{"compound": "gaseous Hf(EtCp)(NMe2)", "system": "name: (dimethylamido)(ethylcyclopentadienyl)hafnium", "method": "binary-encounter-Bethe (BEB) theory on Hartree-Fock orbitals with an ωB97M-V threshold", "remark": "not checked against measurements; Hartree-Fock's electronic state may differ from DFT's; spin-contaminated", "total ionization cross section at an incident electron energy of 50 eV [Å²]": 28.4, "total ionization cross section at an incident electron energy of 70 eV [Å²]": 29.6, "total ionization cross section at an incident electron energy of 100 eV [Å²]": 28.5, "total ionization cross section at an incident electron energy of 200 eV [Å²]": 22.3, "total ionization cross section at an incident electron energy of 500 eV [Å²]": 12.9, "total ionization cross section at an incident electron energy of 1000 eV [Å²]": 7.82}
{"compound": "gaseous ZnMe(CH2Ph)", "system": "name: (benzyl)(methyl)zinc", "method": "binary-encounter-Bethe (BEB) theory on Hartree-Fock orbitals with an ωB97M-V threshold", "remark": "not checked against measurements", "total ionization cross section at an incident electron energy of 50 eV [Å²]": 19.9, "total ionization cross section at an incident electron energy of 70 eV [Å²]": 21.0, "total ionization cross section at an incident electron energy of 100 eV [Å²]": 20.5, "total ionization cross section at an incident electron energy of 200 eV [Å²]": 16.5, "total ionization cross section at an incident electron energy of 500 eV [Å²]": 9.95, "total ionization cross section at an incident electron energy of 1000 eV [Å²]": 6.15}